Calculated properties

Task: estimate the HSE06 on r2SCAN geometries result for a Ga atom (bonded to 4 O; 2.92 Å from the defect) at an O vacancy holding one H (charge +1; as H on metal; the missing O was bonded to 2 Ga and 1 Zn; nearest metals Ga at 1.9 Å, Zn at 2.4 Å, Ga at 2.9 Å, Ga at 3.0 Å and In at 3.5 Å) in InGaZnO₄ in the amorphous phase (remark: such values missed their lab check; a learned potential made the glass).
Answer: ⁷¹Ga quadrupolar coupling constant C_Q 13.7 MHz